First-principles data

* trigonal Ba3Fe2ZnO9 (space group P-3m1): SevenNet-0 (machine-learned potential) bulk modulus B0 117 GPa
* tetragonal Zr8Bi (001) (space group I4/mmm), 6.3 Å thick film: SevenNet-l3i5 (machine-learned potential) surface energy 0.90 J/m^2
* rhombohedral La2Pt6PdB (space group R-3m), Ba incorporated on the La sublattice (BaLa), 1 of 8 replaced: r²SCAN+SOC density of electronic states g(E) within roughly 0.4 eV on either side of the Fermi level 0.504 states/eV per atom
* Cs2AgBiCl6 (space group I4/m), (100) surface, 11.3 Å film: HSE06 calculated smallest valence-to-conduction band gap at the same k-point 2.857 eV
* ScSnTe (space group P4/nmm), (100) surface, 10.1 Å film: PBEsol density of electronic states g(E) within roughly 0.2 eV on either side of the Fermi level 0.594 states/eV per atom
* TiCoGe2 (space group P4/nmm): HSE06 density of electronic states g(E) within roughly 0.4 eV on either side of the Fermi level 0.393 states/eV per atom
* tetragonal Co8Pt (space group I4/mmm), neutral Co vacancy (VCo) (next to 10 Co and 2 Pt), periodic cell with 27 atoms: r2SCAN average outward displacement of the defect's nearest neighbors -0.004 Å, maximum displacement of a host atom from its unrelaxed position 0.089 Å
* cubic PtPdNi4 (space group F-43m), neutral Ni vacancy (VNi), periodic cell with 24 atoms: r2SCAN maximum displacement of a host atom from its unrelaxed position 0.155 Å